Compound	System	Functional	Remark	net growth per cycle of ruthenium at a deposition temperature of 100 °C [atoms/nm²]	net growth per cycle of ruthenium at a deposition temperature of 200 °C [atoms/nm²]	net growth per cycle of ruthenium at a deposition temperature of 300 °C [atoms/nm²]
thermal Ru ALD on the Ru(10-11) surface with Ru(PhEt)(1,3-CHD) precursor followed by N2H4 co-reactant	doses: 10 Pa for 2 s then 100 Pa for 10 s, with 5 s purges, PhEt: ethylbenzene, chd: 1,3-cyclohexadiene	a mean-field microkinetic model on rev-vdW-DF2 (worse than guessing on published processes)	this model missed its lab check; the model has no sink for the precursor's carbon, so any that stays limits growth; no growth of Ru, with solid C favoured; that may be false, as this functional puts deposition too far uphill	0.00	0.00	0.00